gaseous MnCp(CO)2(NH3), name: amminedicarbonyl(cyclopentadienyl)manganese; binary-encounter-Bethe (BEB) theory on Hartree-Fock orbitals with an ωB97M-V threshold (remark: not checked against measurements); electron-impact total ionization cross section (TICS) at 8 eV: 0.209 Å²; electron-impact total ionization cross section (TICS) at 10 eV: 0.902 Å²; electron-impact total ionization cross section (TICS) at 12 eV: 1.87 Å²; electron-impact total ionization cross section (TICS) at 15 eV: 3.35 Å²; electron-impact total ionization cross section (TICS) at 20 eV: 7.14 Å²; electron-impact total ionization cross section (TICS) at 30 eV: 14.0 Å²
gaseous Ru(acac)(CO), name: (acetylacetonato)(carbonyl)ruthenium; binary-encounter-Bethe (BEB) theory on G0W0 levels//ωB97X-D3(BJ) (remark: not checked against measurements); electron-impact total ionization cross section (TICS) at 8 eV: 0.0369 Å²; electron-impact total ionization cross section (TICS) at 10 eV: 1.02 Å²; electron-impact total ionization cross section (TICS) at 12 eV: 2.38 Å²; electron-impact total ionization cross section (TICS) at 15 eV: 4.77 Å²; electron-impact total ionization cross section (TICS) at 20 eV: 10.1 Å²; electron-impact total ionization cross section (TICS) at 30 eV: 17.8 Å²
gaseous MoCp(CO)2(NO), name: dicarbonyl(cyclopentadienyl)(nitrosyl)molybdenum; binary-encounter-Bethe (BEB) theory on G0W0 levels//ωB97X-D3(BJ) (remark: not checked against measurements); electron-impact total ionization cross section (TICS) at 8 eV: 0.0471 Å²; electron-impact total ionization cross section (TICS) at 10 eV: 0.931 Å²; electron-impact total ionization cross section (TICS) at 12 eV: 2.38 Å²; electron-impact total ionization cross section (TICS) at 15 eV: 4.58 Å²; electron-impact total ionization cross section (TICS) at 20 eV: 9.83 Å²; electron-impact total ionization cross section (TICS) at 30 eV: 17.9 Å²
gaseous Ni(CO)(PH3), name: carbonyl(phosphine)nickel; binary-encounter-Bethe (BEB) theory on G0W0 levels//ωB97X-D3(BJ) (remark: not checked against measurements); electron-impact total ionization cross section (TICS) at 8 eV: 0.382 Å²; electron-impact total ionization cross section (TICS) at 10 eV: 1.11 Å²; electron-impact total ionization cross section (TICS) at 12 eV: 1.78 Å²; electron-impact total ionization cross section (TICS) at 15 eV: 2.94 Å²; electron-impact total ionization cross section (TICS) at 20 eV: 5.55 Å²; electron-impact total ionization cross section (TICS) at 30 eV: 9.28 Å²
gaseous RhCp(CO)(PMe3), name: carbonyl(cyclopentadienyl)(trimethylphosphine)rhodium; binary-encounter-Bethe (BEB) theory on G0W0 levels//ωB97X-D3(BJ) (remark: not checked against measurements); electron-impact total ionization cross section (TICS) at 8 eV: 0.474 Å²; electron-impact total ionization cross section (TICS) at 10 eV: 1.95 Å²; electron-impact total ionization cross section (TICS) at 12 eV: 3.85 Å²; electron-impact total ionization cross section (TICS) at 15 eV: 7.65 Å²; electron-impact total ionization cross section (TICS) at 20 eV: 15.5 Å²; electron-impact total ionization cross section (TICS) at 30 eV: 26.5 Å²
gaseous Cr(C2H4)(CO)4, name: tetracarbonyl(ethylene)chromium; binary-encounter-Bethe (BEB) theory on Hartree-Fock orbitals with an ωB97M-V threshold (remark: not checked against measurements); electron-impact total ionization cross section (TICS) at 8 eV: 0.0403 Å²; electron-impact total ionization cross section (TICS) at 10 eV: 0.412 Å²; electron-impact total ionization cross section (TICS) at 12 eV: 0.976 Å²; electron-impact total ionization cross section (TICS) at 15 eV: 1.96 Å²; electron-impact total ionization cross section (TICS) at 20 eV: 4.63 Å²; electron-impact total ionization cross section (TICS) at 30 eV: 10.4 Å²
gaseous CuCp2, name: bis(cyclopentadienyl)copper; binary-encounter-Bethe (BEB) theory on G0W0 levels//ωB97X-D3(BJ) (remark: not checked against measurements); electron-impact total ionization cross section (TICS) at 8 eV: 0.161 Å²; electron-impact total ionization cross section (TICS) at 10 eV: 1.14 Å²; electron-impact total ionization cross section (TICS) at 12 eV: 2.51 Å²; electron-impact total ionization cross section (TICS) at 15 eV: 5.46 Å²; electron-impact total ionization cross section (TICS) at 20 eV: 11.0 Å²; electron-impact total ionization cross section (TICS) at 30 eV: 19.2 Å²
gaseous Cr(C6H6), name: (benzene)chromium; binary-encounter-Bethe (BEB) theory on Hartree-Fock orbitals with an ωB97M-V threshold (remark: not checked against measurements); electron-impact total ionization cross section (TICS) at 8 eV: 1.67 Å²; electron-impact total ionization cross section (TICS) at 10 eV: 2.66 Å²; electron-impact total ionization cross section (TICS) at 12 eV: 3.80 Å²; electron-impact total ionization cross section (TICS) at 15 eV: 5.44 Å²; electron-impact total ionization cross section (TICS) at 20 eV: 8.31 Å²; electron-impact total ionization cross section (TICS) at 30 eV: 12.6 Å²
gaseous Ru(PhEt)(cod), name: (1,5-cyclooctadiene)(ethylbenzene)ruthenium; binary-encounter-Bethe (BEB) theory on Hartree-Fock orbitals with an ωB97M-V threshold (remark: not checked against measurements); electron-impact total ionization cross section (TICS) at 8 eV: 0.528 Å²; electron-impact total ionization cross section (TICS) at 10 eV: 1.85 Å²; electron-impact total ionization cross section (TICS) at 12 eV: 3.96 Å²
gaseous MoO2(NH2)(iPr-amd), name: amido(N,N'-diisopropylacetamidinato)dioxomolybdenum; binary-encounter-Bethe (BEB) theory on Hartree-Fock orbitals with an ωB97M-V threshold (remark: not checked against measurements); electron-impact total ionization cross section (TICS) at 8 eV: 0.00458 Å²; electron-impact total ionization cross section (TICS) at 10 eV: 0.357 Å²; electron-impact total ionization cross section (TICS) at 12 eV: 0.847 Å²; electron-impact total ionization cross section (TICS) at 15 eV: 2.82 Å²; electron-impact total ionization cross section (TICS) at 20 eV: 9.17 Å²; electron-impact total ionization cross section (TICS) at 30 eV: 19.5 Å²
gaseous Mo(dmae), name: (2-dimethylaminoethoxo)molybdenum; binary-encounter-Bethe (BEB) theory on G0W0 levels//ωB97X-D3(BJ) (remark: not checked against measurements); electron-impact total ionization cross section (TICS) at 8 eV: 0.826 Å²; electron-impact total ionization cross section (TICS) at 10 eV: 2.09 Å²; electron-impact total ionization cross section (TICS) at 12 eV: 3.65 Å²; electron-impact total ionization cross section (TICS) at 15 eV: 6.08 Å²; electron-impact total ionization cross section (TICS) at 20 eV: 10.7 Å²; electron-impact total ionization cross section (TICS) at 30 eV: 17.1 Å²
gaseous Zn(MeCp), name: (methylcyclopentadienyl)zinc; binary-encounter-Bethe (BEB) theory on G0W0 levels//ωB97X-D3(BJ) (remark: not checked against measurements); electron-impact total ionization cross section (TICS) at 8 eV: 0.0490 Å²; electron-impact total ionization cross section (TICS) at 10 eV: 0.973 Å²; electron-impact total ionization cross section (TICS) at 12 eV: 1.99 Å²; electron-impact total ionization cross section (TICS) at 15 eV: 3.89 Å²; electron-impact total ionization cross section (TICS) at 20 eV: 7.57 Å²; electron-impact total ionization cross section (TICS) at 30 eV: 12.9 Å²
gaseous GaMe(NEt2), name: (diethylamido)(methyl)gallium; binary-encounter-Bethe (BEB) theory on G0W0 levels//ωB97X-D3(BJ) (remark: not checked against measurements); electron-impact total ionization cross section (TICS) at 8 eV: 0.114 Å²; electron-impact total ionization cross section (TICS) at 10 eV: 0.753 Å²; electron-impact total ionization cross section (TICS) at 12 eV: 1.52 Å²; electron-impact total ionization cross section (TICS) at 15 eV: 3.68 Å²; electron-impact total ionization cross section (TICS) at 20 eV: 8.40 Å²; electron-impact total ionization cross section (TICS) at 30 eV: 15.0 Å²
gaseous Ta(NEt2), name: (diethylamido)tantalum; binary-encounter-Bethe (BEB) theory on G0W0 levels//ωB97X-D3(BJ) (remark: not checked against measurements); electron-impact total ionization cross section (TICS) at 8 eV: 1.21 Å²; electron-impact total ionization cross section (TICS) at 10 eV: 2.96 Å²; electron-impact total ionization cross section (TICS) at 12 eV: 4.58 Å²; electron-impact total ionization cross section (TICS) at 15 eV: 7.21 Å²; electron-impact total ionization cross section (TICS) at 20 eV: 11.8 Å²; electron-impact total ionization cross section (TICS) at 30 eV: 17.7 Å²
gaseous AlH(PH3), name: hydrido(phosphine)aluminium; binary-encounter-Bethe (BEB) theory on G0W0 levels//ωB97X-D3(BJ) (remark: not checked against measurements); electron-impact total ionization cross section (TICS) at 8 eV: 0.277 Å²; electron-impact total ionization cross section (TICS) at 10 eV: 1.29 Å²; electron-impact total ionization cross section (TICS) at 12 eV: 2.46 Å²; electron-impact total ionization cross section (TICS) at 15 eV: 4.05 Å²; electron-impact total ionization cross section (TICS) at 20 eV: 6.59 Å²; electron-impact total ionization cross section (TICS) at 30 eV: 9.22 Å²
gaseous TiCp(NH2)2, name: diamido(cyclopentadienyl)titanium; binary-encounter-Bethe (BEB) theory on Hartree-Fock orbitals with an ωB97M-V threshold (remark: not checked against measurements); electron-impact total ionization cross section (TICS) at 8 eV: 0.121 Å²; electron-impact total ionization cross section (TICS) at 10 eV: 0.537 Å²; electron-impact total ionization cross section (TICS) at 12 eV: 1.78 Å²; electron-impact total ionization cross section (TICS) at 15 eV: 3.68 Å²; electron-impact total ionization cross section (TICS) at 20 eV: 7.69 Å²; electron-impact total ionization cross section (TICS) at 30 eV: 13.6 Å²